DFT results

Calculations on BaSrH2Br4 (P1, No. 1) (ordered P1 structure with 50% unlike-atom pairs) with PET-OMat-S (machine-learned potential) yield a formation energy from the elements of -1.73 eV per atom.

With MACE-MPA-0 (machine-learned potential), we obtain for Ba3SiO (Pm-3m, No. 221) a formation energy from the elements of -1.19 eV per atom.

With PBEsol, we obtain for Ru2PdNi3GeSi2 (Ama2, No. 40) a formation energy from the elements of -0.49 eV per atom.

Calculations on La3FeGaS7 (P6_3, No. 173) (FM) with r2SCAN (remark: doubtful: it includes the strain energy of another functional's geometry) yield a formation energy from the elements of -1.78 eV per atom.